Calculated properties

| Formula | Case | Functional | Remark | Transition level above valence band of 4H-SiC (-1/-2) [eV] |
|---|---|---|---|---|
| interstitial O near the interface of SiO2 on the polar faces of 4H-SiC | 7.2 Å into the 4H-SiC from interface 1, the Si face, (0001), of 4H-SiC against SiO2, bonded to 1 C + 2 Si at charge +2, bonded to 4 Si at charge -2 | HISS | one site in one model; a metastable level in HSE06; the same calculation in HSE06 missed its lab check | 1.14 |